Calculated properties

Calculations on a free-standing ZrO2 slab (parent phase: polar orthorhombic Pca21, orientation: (111), cation layers: 3) (P along c, adsorption of 1 OH⁻ on the P+ surface and 1 H⁺ on the P− surface per 46 Å²) with r2SCAN+rVV10 (remark: not checked against measurements; sensitive to the arrangement of H; the k-mesh can miss a band edge) yield a depth of the bulk conduction band minimum below the vacuum level of the positive polar face of 2.53 eV and a χ (bulk CBM, P⁻ surface) of 2.18 eV.